Computed values

At the revTPSS level, tin incorporated on the aluminum sublattice (next to 3 Mg and 6 Y) in MgYAl in #157 (1-in-9 replacement) shows an electronic density of states near the Fermi level (within about 0.4 eV) of 0.446 states/eV per atom.
According to PBEsol, Li substituting for Fe in FeGe2 in I4/mcm (1 in 8) has an electronic density of states near the Fermi level (within about 0.4 eV) of 0.548 states/eV per atom, a spin polarization near the Fermi level of -20.08 %, a net spin magnetic moment per cell of 6.046 μB and a highest spin magnetic moment among all atomic sites of 1.383 μB.
At the HSE06 level, the (010) surface plane of Ba2CN2Br2 in #12 (6.9-Å-thick slab) shows a VBM depth below vacuum of 5.19 eV.
At the HISS level, Bi substituting for Mn in Ag4Mn3Te8 in R-3m (1 in 6) shows a net spin magnetic moment per cell of 18.3 μB and a highest spin magnetic moment among all atomic sites of 4.507 μB.
According to SevenNet-0 (machine-learned potential), the (100) surface of Sc4GeS3 in I4/mmm (10.5 Å film) has a surface formation energy of 0.49 J m-2.
At the HSE06 level, a (101) slab of CaCu4Zn2 (thickness ≈ 8 Å, indices referred to the ordered cell, Au substituted for the outermost Cu) shows a calculated bandgap of 0.00 eV.
According to PBEsol, the neutral plutonium vacancy in B2 PuSe (supercell size: 32 atoms) has an electronic density of states near the Fermi level (within about 0.4 eV) of 2.222 states/eV per atom, a spin polarization near the Fermi level of 94.93 %, a net spin magnetic moment per cell of 87.36 μB and a highest spin magnetic moment among all atomic sites of 5.223 μB.
According to mTASK, tin incorporated on the bismuth sublattice in Cs2Rb2HgBi2 in #166 (1-in-8 replacement) has a net spin magnetic moment per cell of 1 μB and a highest spin magnetic moment among all atomic sites of 0.292 μB.